First-principles data

Calculations on SrFe2ZrO6 [R32] with PW91 yield a magnetic moment per atom of 0.6 μB per atom.
With PW91, we obtain for CdMnTe<sub>2</sub> [Cmmm, orthorhombic] ((100) in-plane biaxial strain of +2%) a magnetic moment per atom of 0.0 μB per atom.
Calculations on Zr4Cr3N7 [C2/m] with r2SCAN+rVV10 yield a magnetic moment per atom of 0.6 μB per atom.
Calculations on antiperovskite Mn<sub>3</sub>ZnC with DFT-PBE yield a magnetic moment per atom of 1.4 μB per atom. When Mn3ZnC (Pm-3m) is measured, the saturation moment per atom is 0.948 μB (perovskite, ferromagnetic, per Mn atom).
Calculations on CuIn2Al3O8 [Cm] (+1.6% biaxial strain in the (001) plane) with DFT (r2SCAN) yield a magnetic moment per atom of 0.0 μB per atom.
Calculations on CsNiGeO4 [P63] with DFT (r2SCAN) yield a magnetic moment per atom of 0.0 μB per atom.
With DFT-PBE, we obtain for FeTe [Cmcm, orthorhombic] a magnetic moment per atom of 0.0 μB per atom.
Calculations on ZrNbTi2O8 [C222] (+2.4% biaxial strain in the (010) plane) with hybrid DFT (HSE06) yield a magnetic moment per atom of 0.1 μB per atom.
With optB88-vdW, we obtain for CuAu-I-type PtMn ((110) in-plane biaxial strain of -1%) (remark: not the ground state) a magnetic moment per atom of 2.2 μB per atom.
With rSCAN, we obtain for LaPrCF [R3m, rhombohedral] a magnetic moment per atom of 0.5 μB per atom.
With DFT-PBEsol, we obtain for CoPdNi [P3m1, trigonal] ((11-20) in-plane biaxial strain of +1.5%) a magnetic moment per atom of 0.9 μB per atom.
With DFT-PBEsol, we obtain for CsFe<sub>2</sub>SiAs [I4mm, tetragonal] (↑↓↑↓ spin stacking of (100) planes) a magnetic moment per atom of 0.0 μB per atom.